Computed values

Compound; Space group; Functional; ΔHf [eV per atom]
Bi₂Ba₃Na₃As; P-62m; r2SCAN+rVV10; -0.99
MnK₃O₃; P2₁/c; r2SCAN+U; -1.71
Hf2CoSi2; C2/m; r2SCAN; -0.84
Sn₄RhLa₂; Amm2; r2SCAN; -0.79
CuP; Cmcm; r2SCAN; -0.03
Ca3RhCu; Pmmn; r2SCAN; -0.22
BaPt5Si3; Cmcm; r2SCAN; -0.88
Al₃Pd; Pnma; r2SCAN; -0.48
C11H8Cl2N2OS; P-1; r2SCAN+rVV10; -0.12
C₁₃H₁₄N₂O₂; P-1; r2SCAN+rVV10; -0.18
W₅V₂; C2/m; r2SCAN; -0.09
InPbI₃; R-3; r2SCAN+rVV10; -0.59
SnCaAs; P4/nmm; r2SCAN+rVV10; -0.88
SnIn₂Eu; P4/mmm; r2SCAN; -0.50
V₂PdS₄; P-1; r2SCAN; -0.96
In₃Ba; Cmcm; r2SCAN; -0.49
CuRhNi₂; Pmmm; r2SCAN; 0.05
Pu₂LiCs₃Br₉; P-3m1; r2SCAN+U; -2.01
Co₂TbSi₂; I4/mmm; r2SCAN; -0.77
Rh₄Y₃Si₄; Immm; r2SCAN; -1.13
ernstburkeite (C₂H₃₀MgO₁₈S₂); -; r2SCAN+rVV10; -1.08
InAu₂PtBa₆; R3; r2SCAN; -0.59
ScK₂Cs₃F₉; P-3m1; r2SCAN; -3.14
RbHgAsSe3; P21/m; r2SCAN+rVV10; -0.52